Computed values

DFT-r2SCAN run on La2Cu2Al (P4/mbm) finished: free-carrier plasma energy without interband screening = 3.36 eV, minimum unscreened ħω_p over polarizations = 3.12 eV, lowest plasmon energy = 12.17 eV, negative of the ratio of the real to the imaginary part of the permittivity at 633 nm = 0.11, absorptance averaged over the solar spectrum in the opaque limit = 40 %, visible light transmittance of a 10 nm film = 26 %
r2SCAN shifted to the HSE06 gap run on rhombohedral CaAgTi(PO₄)₃ (No. 161) finished: n⊥c (λ = 589 nm) = 5.19, refractive index at 589 nm for light polarized along c = 5.39
DFT-r2SCAN run on Ca3GaP3 (Pnma) finished: number of 4s electrons per gallium atom in filled states = 1.1, barycentre of the filled part of the Ga 4s band referenced to the valence band edge Ev = -7.53 eV, number of 4p electrons per gallium atom in filled states = 2.1, number of 3p electrons per phosphorus atom in filled states = 4.6, barycentre of the filled part of the P 3p band referenced to the valence band edge Ev = -1.91 eV
r2SCAN+U run on cotunnite-type MnF₂ (No. 62) finished: B/G = 2.88, longitudinal elastic wave velocity (vl) = 5.09 km/s, vt = 2.48 km/s, mean sound velocity vm = 2.78 km/s, Debye temperature (ΘD) = 375 K, κL,min = 1.1 W/(m K); vs measured: MnF2 (rutile, P42/mnm): longitudinal speed of sound = 5.742 km/s (293 K, Hill average of single-crystal constants, pulse ultrasonic), transverse speed of sound = 2.802 km/s (298 K, isotropic Hill average from single-crystal elastic constants, ultrasonic pulse), Debye temperature = 402.7 K (300 K, from elastic constants, Hill average of single-crystal constants, pulse ultrasonic)
DFT-r2SCAN run on hexagonal ScMn₆Ge₆ (No. 191) finished: mean ε2 over 800–2500 nm (interband only, no Drude term) = 36
DFT-r2SCAN run on monoclinic Hf₂GaGe (No. 11) finished: ε′(633 nm) = 7.5, optical dielectric constant (imaginary part, 633 nm) = 19
DFT-r2SCAN run on orthorhombic Sc₂IrPdGa₄ (No. 38) finished: ε′(633 nm) = -2.3, optical dielectric constant (imaginary part, 633 nm) = 17
DFT-r2SCAN run on orthorhombic CdUO₄ (No. 65) finished: electron effective mass along [001] = 7.2 m0, effective mass of electrons along the crystallographic b axis = 13 m0, effective electron mass in the a direction = 32 m0
DFT-HSE06 run on Li4MnBr6F (F-43m) finished: computed bandgap energy = 0.00 eV
r2SCAN+U run on Ac2FeCrO6 (P4/mmm) finished: Fe-site Vzz = -1.57 ×10²¹ V/m², ηQ(Fe) = 0.02, Cr-site Vzz = 0.95 ×10²¹ V/m², ηQ(Cr) = 0.01, magnitude of the Cr quadrupole coupling constant = 3.44 MHz, highest Cr NQR frequency = 1.72 MHz
DFT-r2SCAN run on hexagonal Ba₃TiIr₂O₉ (No. 194) finished: logarithmic derivative of the magnetic moment with respect to volume = 0.32, bulk modulus = 151 GPa
DFT-r2SCAN run on cubic Be₄B₆O₁₂Se (No. 217) finished: average Be Bader charge = 1.75 e, average B Bader charge = 2.44 e, average O Bader charge = -1.67 e, average Se Bader charge = -1.59 e